DFT results

C17H15ClO2S (space group P-1) / r²SCAN+rVV10 / minimum carbon–hydrogen bond distance d_min: 1.08 Å / closest C–C contact distance: 1.37 Å / minimum carbon–oxygen bond distance d_min: 1.37 Å / minimum oxygen–sulfur bond distance d_min: 1.50 Å / minimum carbon–chlorine bond distance d_min: 1.74 Å
monoclinic silver antimony selenide (space group C2/c) / DFT-r2SCAN / minimum antimony–selenium bond distance d_min: 2.62 Å / minimum silver–selenium bond distance d_min: 2.83 Å
orthorhombic Zn3Fe2O7 (space group Cmc2_1) / r²SCAN+U / minimum iron–oxygen bond distance d_min: 1.84 Å / minimum zinc–oxygen bond distance d_min: 1.98 Å
tetragonal BaSrTe4 (space group P4/nbm) / r²SCAN+rVV10 / closest Te–Te contact distance: 2.79 Å / minimum strontium–tellurium bond distance d_min: 3.44 Å / minimum barium–tellurium bond distance d_min: 3.57 Å
tetragonal Ba2Au3Sn4Sb (space group P-4m2) / DFT-r2SCAN / minimum gold–tin bond distance d_min: 2.72 Å / minimum tin–antimony bond distance d_min: 2.92 Å / minimum barium–tin bond distance d_min: 3.72 Å
hexagonal HfNi2As (space group P6_3/mmc) / DFT-r2SCAN / minimum nickel–arsenic bond distance d_min: 2.41 Å / minimum hafnium–nickel bond distance d_min: 2.65 Å
Ti5Pt (space group Cmmm) / DFT-r2SCAN / minimum titanium–platinum bond distance d_min: 2.75 Å / closest Ti–Ti contact distance: 2.75 Å
Y7PtS5 (space group Cmcm) / DFT-r2SCAN / minimum yttrium–sulfur bond distance d_min: 2.71 Å / minimum yttrium–platinum bond distance d_min: 2.85 Å
tetragonal FePt6In (space group P4/mmm) / DFT-r2SCAN / minimum iron–platinum bond distance d_min: 2.73 Å / closest Pt–Pt contact distance: 2.73 Å / minimum platinum–indium bond distance d_min: 2.79 Å
BaPd2Bi2 (space group P4/nmm) / r²SCAN+rVV10 / minimum palladium–bismuth bond distance d_min: 2.75 Å / minimum barium–palladium bond distance d_min: 3.59 Å
tetragonal SrRhZn (space group P4/nmm) / DFT-r2SCAN / minimum rhodium–zinc bond distance d_min: 2.53 Å / minimum strontium–rhodium bond distance d_min: 3.08 Å
monoclinic Sr6RuIr2O12 (space group C2/m) / DFT-r2SCAN / minimum ruthenium–oxygen bond distance d_min: 1.93 Å / minimum iridium–oxygen bond distance d_min: 1.95 Å / minimum strontium–oxygen bond distance d_min: 2.42 Å
orthorhombic YSc2Au (space group Cmcm) / DFT-r2SCAN / minimum scandium–gold bond distance d_min: 2.79 Å / minimum yttrium–gold bond distance d_min: 3.00 Å
orthorhombic VRh2Ir (space group Ama2) / DFT-r2SCAN / minimum vanadium–iridium bond distance d_min: 2.65 Å / minimum vanadium–rhodium bond distance d_min: 2.65 Å
trigonal RaHfTeO6 (space group P-31c) / DFT-r2SCAN / minimum tellurium–oxygen bond distance d_min: 1.94 Å / minimum hafnium–oxygen bond distance d_min: 2.09 Å / minimum radium–oxygen bond distance d_min: 2.80 Å
C14H12BBrN2O2 (space group C2/m) / r²SCAN+rVV10 / minimum hydrogen–oxygen bond distance d_min: 0.99 Å / minimum carbon–hydrogen bond distance d_min: 1.08 Å / minimum carbon–nitrogen bond distance d_min: 1.32 Å / minimum boron–oxygen bond distance d_min: 1.36 Å / closest C–C contact distance: 1.37 Å / minimum carbon–bromine bond distance d_min: 1.91 Å
orthorhombic Gd3NbO7 (space group Pnma) / DFT-r2SCAN / minimum niobium–oxygen bond distance d_min: 1.92 Å / minimum gadolinium–oxygen bond distance d_min: 2.27 Å
monoclinic Cs3TlBr6 (space group P2_1/c) / r²SCAN+rVV10 / minimum thallium–bromine bond distance d_min: 2.75 Å / minimum cesium–bromine bond distance d_min: 3.43 Å
orthorhombic Gd2YMg3AuGa2 (space group Amm2) / DFT-r2SCAN / minimum magnesium–gold bond distance d_min: 2.82 Å / minimum magnesium–gallium bond distance d_min: 2.84 Å / minimum yttrium–gold bond distance d_min: 3.05 Å / minimum gadolinium–gold bond distance d_min: 3.09 Å
B2 cesium iodide / r²SCAN+rVV10 / minimum cesium–iodine bond distance d_min: 3.93 Å
orthorhombic Sc6Ag5Zn (space group Immm) / DFT-r2SCAN / minimum scandium–silver bond distance d_min: 2.93 Å / minimum scandium–zinc bond distance d_min: 2.93 Å
monoclinic Hg2ReO5(OH) (space group Cm) / r²SCAN+rVV10 / minimum oxygen–hydrogen bond distance d_min: 1.01 Å / minimum rhenium–oxygen bond distance d_min: 1.72 Å / minimum mercury–oxygen bond distance d_min: 2.03 Å
monoclinic NaSeS2 (space group C2/c) / r²SCAN+rVV10 / minimum selenium–sulfur bond distance d_min: 2.15 Å / minimum sodium–sulfur bond distance d_min: 2.84 Å
monoclinic TaNi2Te2Se (space group P2_1/m) / r²SCAN+rVV10 / minimum nickel–selenium bond distance d_min: 2.36 Å / closest Ni–Ni contact distance: 2.49 Å / minimum tantalum–selenium bond distance d_min: 2.49 Å / minimum nickel–tellurium bond distance d_min: 2.52 Å
tetragonal NbRu5Si4 (space group P4/mmm) / DFT-r2SCAN / minimum ruthenium–silicon bond distance d_min: 2.45 Å / minimum niobium–ruthenium bond distance d_min: 2.81 Å
tetragonal Mg2PdPt6 (space group P4_2/mnm) / DFT-r2SCAN / minimum magnesium–palladium bond distance d_min: 2.73 Å / closest Pt–Pt contact distance: 2.73 Å
orthorhombic PdInGa (space group Pnma) / DFT-r2SCAN / minimum palladium–gallium bond distance d_min: 2.59 Å / minimum palladium–indium bond distance d_min: 2.80 Å
monoclinic Tb(SeO3)F (space group P2_1/m) / DFT-r2SCAN / minimum selenium–oxygen bond distance d_min: 1.67 Å / minimum terbium–fluorine bond distance d_min: 2.20 Å
SrMg2ZnSn (space group I4mm) / DFT-r2SCAN / minimum zinc–tin bond distance d_min: 2.66 Å / minimum magnesium–zinc bond distance d_min: 2.83 Å / minimum strontium–tin bond distance d_min: 3.49 Å
orthorhombic BaGa2Al (space group Pnma) / DFT-r2SCAN / closest Ga–Ga contact distance: 2.49 Å / minimum gallium–aluminum bond distance d_min: 2.67 Å / minimum barium–gallium bond distance d_min: 3.35 Å
orthorhombic Ca4Pd3Ga (space group Pmm2) / DFT-r2SCAN / minimum palladium–gallium bond distance d_min: 2.53 Å / closest Pd–Pd contact distance: 2.76 Å / minimum calcium–palladium bond distance d_min: 2.95 Å
trigonal Rb3MnCr2Cl9 (space group P-3m1) / r²SCAN+U+rVV10 / minimum chromium–chlorine bond distance d_min: 2.47 Å / minimum manganese–chlorine bond distance d_min: 2.51 Å / minimum rubidium–chlorine bond distance d_min: 3.51 Å